Simulation summary

[r²SCANh] ordered Zn₀.₅Cd₀.₅Te (#115): theoretical VBM–CBM gap = 1.8 eV
[DFT (PBE)] Li₂Mg₃As₂Se (#123): theoretical VBM–CBM gap = 0.0 eV
[HSE06@PBE] HfSnSi₂O₈ (#119), -1% uniaxial deformation along [001]: theoretical VBM–CBM gap = 4.8 eV
[PBE0@PBE] Mg₃PbF₈ (#221): theoretical VBM–CBM gap = 6.3 eV